DFT results

Q: What does HISS give for rhombohedral Mo2WB6 [R-3m]?
A: The volume is 9 A^3/atom.

Task: estimate the Stillinger-Weber (force field) result for trigonal Zn2Hg2SeTe3 [P3m1] (under biaxial strain of -1.6% in the (10-10) plane).
Answer: volume 29 A^3/atom